Simulation summary

Si(100)-(2×1), with one H on each dimer atom, carrying the product of MoO2Br2 → MoOBr2(H)* + O* (with what it took from the surface in brackets), reaction MoHOBr2* + H2 → MoH2OBr* + HBr, 1.18 nm² cell, gas at 10 Pa | transition-state theory on rev-vdW-DF2//r2SCAN+rVV10 (remark: not checked against measurements) | Arrhenius activation energy of the reaction from the adsorbed state at 250 °C 0.86 eV | log10 of the rate constant from the adsorbed state in s⁻¹ at 250 °C 1.3 | lg(k_rev/s⁻¹), T = 250 °C 9.1 | base-10 logarithm of the reactive sticking coefficient, 250 °C -11.1
bare Mo(110), reaction [C2H5O]* + Mo(cht)(CO)3 → [C2H5O]Mo(cht)(CO)2* + CO (Mo(cht)(CO)3 = tricarbonyl(cycloheptatriene)molybdenum) at a full inhibitor layer of ethanol (bound by EtOH → C2H5O* + ½ H2; 5.9 per nm²), less one molecule per cell,, 1.54 nm² cell, gas at 10 Pa | transition-state theory on optB88-vdW//r2SCAN+rVV10 (remark: not checked against measurements; from a constrained structure, not a true saddle; the reference layer relaxed to a lower form; the top may be a constrained point on the way into the layer; with estimated vibrations) | log10 of the rate constant from the adsorbed state in s⁻¹ at 250 °C -2.9
TS2 of the aqueous SiF3-OSi(OH)3 + H3PO4 + H3O⁺ reaction (Si–O cleavage, cluster model of SiO2), 3 further explicit waters, etchant at 1 mol/L, its parts already together, associative path; at this point: Si-O forms | ωB97M-V/SMD//B3LYP-D4 | Si(central)–O(leaving) Wiberg index 0.62 | partial charge on the central Si from IAO population analysis 2.01 e | leaving-oxygen IAO charge -1.03 e | forming-bond Si–O Wiberg index 0.07
the reaction PF3* → PF2* + F* on Si-terminated hexagonal MoSi2(10-11) | optB88-vdW//rev-vdW-DF2 (remark: not checked against measurements; the surface itself rearranges) | reaction energy for separately adsorbed reactants and products -0.86 eV
clean β2(2×4)-reconstructed GaAs(001), reaction PH3(g) → PH2* + H* (dissociative adsorption) at the two atoms of one dimer (bare As and bare As), the dimer is a top one, 2.55 nm² cell | transition-state theory on RPBE//r2SCAN+rVV10 (remark: r2SCAN+rVV10 missed its lab check on barriers) | log10 of the rate in s⁻¹ per unoccupied site for gas-phase reactant at 1 Torr crossing the barrier at 400 °C -7.6 | log10 of the rate in s⁻¹ per unoccupied site for gas-phase reactant at 1 Torr crossing the barrier at 550 °C -5.8 | log10 of the rate in s⁻¹ per unoccupied site for gas-phase reactant at 1 Torr crossing the barrier at 700 °C -4.4
amorphous InGaZnO4 of low density (5.24 g/cm³), O atom (bonded to 1 In and 2 Ga; 3.51 Å from the defect) at interstitial H (charge -1; as a hydroxyl; nearest metals Ga at 2.4 Å, Zn at 2.5 Å, Ga at 3.1 Å, Ga at 3.6 Å and Zn at 3.6 Å) | r2SCAN meta-GGA (remark: such values missed their lab check; a learned potential made the glass; it may ionize in a larger cell; metals trap two of the electrons, and in HSE06 such forms are almost never as stable as charge +1; includes a lasting rearrangement of the glass) | C_Q(¹⁷O) 4.68 MHz | asymmetry parameter of the nuclear quadrupole interaction 0.38
β-Si3N4 (0001) facet functionalized with NH2 at 6.0/nm² and NH at 6.0/nm², C atom (in CO; bonded to O, and to N and Si of the surface) of reacted CO (turned into CH2NO (with NH2 from the slab, on Si)), coverage 0.67 per nm² | PBEsol ΔSCF on r2SCAN+rVV10 geometries (remark: its lab check passed, but had no case like this; other products may be lower; less sure, as electrons probably drifted into a level that the hole pulls down) | binding energy Eb of the carbon 1s level with respect to the vacuum level of the surface without adsorbates (calibrated to one measured line) 290.79 eV
gaseous ZrCl3(OAc)⁻, doublet, anion of: (acetato)trichlorozirconium | ωB97X-D3(BJ) | shortest centre–ligand Zr–Cl bond distance 2.424 angstrom | longest centre–ligand distance r_max(Zr–Cl) 2.462 angstrom | shortest centre–ligand Zr–O bond distance 2.257 angstrom | longest centre–ligand distance r_max(Zr–O) 2.272 angstrom | smallest ∠(Cl–Zr–Cl) 105 ° | θ_max(Cl–Zr–Cl) 115 °
single copper atom on free-standing graphene with a triple vacancy | r2SCAN+rVV10 (remark: this method missed its lab check) | binding energy at the most stable site, relative to the free atom (positive = bound) 5.65 eV | energy at the most stable site relative to bulk Cu -1.51 eV | energy at the most stable site relative to an adatom on the pristine sheet -5.02 eV
wurtzite GaN [P63mc], Mn on Ga's site, net spin 3 μB at charge +1 and 4 μB at charge 0 | HISS (remark: from an extrapolated curve; such barriers missed their lab check, and real ones can be far lower) | classical electron-capture energy barrier from the crossing of the configuration-coordinate curves, initial charge +1 1.97 eV | classical barrier for hole capture at charge state 0 (configuration-coordinate diagram) 0.04 eV
the gas-phase dissociation HfH3Cl → HfH3 + Cl | ωB97M-V//ωB97X-D3(BJ) (remark: not checked against measurements) | bond dissociation energy D_0 5.62 eV
aqueous Si–N cleavage of the Si(NH2)2(OH)-NHSiH3 cluster model of SiN_x with water as the reactant and H2SO4 as the promoter, 3 further explicit waters, etchant at 1 mol/L, its parts already together, associative path | LC-ωPBE-D3(BJ)/SMD//B3LYP-D4 (remark: this method missed its lab check) | Gibbs free energy of the fourth intermediate (adduct) relative to the separated reactants at 25 °C -62.1 kJ/mol | G_rel of the 5th TS (Si-N bond scission, T = 25 °C, referenced to separated reactants) -39.5 kJ/mol | ΔGPC relative to isolated reactants (T = 25 °C) -138.9 kJ/mol
amorphous indium gallium zinc oxide with an atomic ratio of In:Ga:Zn = 4:2:3, Zn atom (bonded to 3 O; 3.78 Å from the defect) at an O vacancy (charge 0; the missing O was bonded to 2 In and 2 Zn; nearest metals In at 2.1 Å, Zn at 2.1 Å, Zn at 2.6 Å, In at 3.2 Å and In at 3.5 Å) | LAK on r2SCAN geometries (remark: such values missed their lab check; a learned potential made the glass; it may ionize in a larger cell; includes a lasting rearrangement of the glass) | QCC C_Q for Zn-67 51.4 MHz
OH-terminated amorphous Al2O3 (7.2 OH nm⁻²), reaction C6H5O* + H* → phenol at a full inhibitor layer of phenol (bound by phenol + OH* → C6H5O* + H2O; 3.6 per nm²), 1.11 nm² cell | transition-state theory on rev-vdW-DF2//r2SCAN+rVV10 (remark: r2SCAN+rVV10 missed its lab check on layers' densities and losses; one patch of a glass that a learned potential made; the slab has a lower form) | Arrhenius activation energy in the forward direction at 250 °C 0.41 eV | log10 of the first-order rate constant of the forward reaction in s⁻¹ at 250 °C 8.6 | lg(k_rev/s⁻¹), T = 250 °C 10.7 | −kB d ln k_des/d(1/T) of the gaseous product at 250 °C 0.65 eV | base-10 logarithm of the product desorption rate constant in s⁻¹ at 250 °C 11.3
gamma-InSe [R3m], interstitial Ta, in the growth that favours it most, with chemical potentials relative to the elements of -0.36 eV for Ta | r2SCAN+rVV10 with HSE06 band edges (remark: a lower state may be missing; not checked against measurements) | defect formation energy at the valence band maximum (q = +2) 2.09 eV | defect formation energy at the valence band maximum (q = +1) 2.96 eV | defect formation energy at the valence band maximum (q = 0) 3.88 eV | defect formation energy at the valence band maximum (q = -1) 4.82 eV | defect formation energy at the valence band maximum (q = -2) 6.61 eV | formation energy with the Fermi level at midgap 3.25 eV
α-cristobalite SiO2(101) with 4.9 single silanols per nm², band of the wag of CH2 bonded to two C (one mode per cell) at the reacting site after the step O-H* + Si(nPr)(OMe)3 → O-Si(nPr)(OMe)2* + MeOH, 1.6 nm² cell | r2SCAN+rVV10 (remark: the product may have lower forms) | band composition (share of the assigned motion) 66 %
interstitial Li atom in a-SiOₓ (x = 1.75), charge +1, Fermi level at mid-gap, mean over cells' lowest sites | DD-PBE0 on r2SCAN geometries (remark: not checked against measurements; the glass is a bond-switching model) | E_sol vs. isolated Li atom -2.77 eV
cubic Al3Lu [Pm-3m], V_Al-V_Lu divacancy | r2SCAN meta-GGA (remark: not checked against measurements; a lower path may exist) | migration volume ΔVm 4.6 Å3 | harmonic transition state theory (hTST) attempt frequency 25 THz | magnitude of the unstable-mode frequency at the saddle point 1.7 THz
CH* + O* → OH* + C* on the Pt(111) surface | harmonic transition-state theory on optB88-vdW//rev-vdW-DF2 (remark: the same calculation in rev-vdW-DF2 missed its lab check on barriers) | log10 k_fwd (s⁻¹ per site, unit coverages) at 200 °C -7.1 | log10 k_fwd (s⁻¹ per site, unit coverages) at 300 °C -3.5 | log10 k_fwd (s⁻¹ per site, unit coverages) at 400 °C -1.0 | log10 of the reverse rate constant in s⁻¹ at 300 °C, per site at unit coverages 0.7
reaction Ti(CH3CH(CH3)O)2(NH)* → Ti(CH3CH(CH3)O)2* + NH* on N/Ti-terminated TiN(100) | RPBE//rev-vdW-DF2 | activation energy from the adsorbed reactant 2.52 eV
aqueous-phase Si-N cleavage by HF + AcOH in Si(NHSiH3)2(OH)-NHSiH3 (SiN cluster model), 3 further explicit waters, etchant at 1 mol/L, its parts already together, associative path | PBE0-D3(BJ)/SMD//B3LYP-D4 (remark: this method missed its lab check) | relative Gibbs energy of the pre-reactive complex (25 °C, separated reactants as zero) 16.9 kJ/mol | free energy of the Si–F bond-forming transition state TS1 relative to the isolated reactants at 25 °C 42.1 kJ/mol | G_rel of the intermediate (adduct, 25 °C, separated reactants as reference) -3.4 kJ/mol | Gibbs free energy of TS2 (Si–N bond cleavage) relative to the separated reactants at 25 °C 0.6 kJ/mol | ΔGPC relative to isolated reactants (T = 25 °C) -29.1 kJ/mol
B4C [Cm], interstitial Cu, in the growth that favours it most, with chemical potentials relative to the elements of 0 eV for Cu | r2SCAN with HSE06 band edges (remark: a lower state may be missing; an unsure finite-size correction; not checked against measurements) | defect formation energy at the valence band maximum (q = +3) 2.49 eV
isolated K⁰–Te⁰ atom pair, lowest electronic state found, head-on collision, by centre-of-mass energy | scalar-relativistic r2SCAN (remark: not checked against measurements) | classical turning point at 1 eV 2.181 angstrom | classical turning point at 3 eV 2.039 angstrom | classical turning point at 10 eV 1.773 angstrom | classical turning point at 30 eV 1.473 angstrom | classical turning point at 100 eV 1.153 angstrom | classical turning point at 300 eV 0.860 angstrom
an isolated pair of neutral He and Si atoms, lowest electronic state found, relative to the separate atoms | scalar-relativistic r2SCAN (remark: not checked against measurements) | interaction potential at an internuclear distance of 2 Å 0.242 eV | interaction potential at an internuclear distance of 2.2 Å 0.127 eV | interaction potential at an internuclear distance of 2.4 Å 0.064 eV | interaction potential at an internuclear distance of 2.6 Å 0.030 eV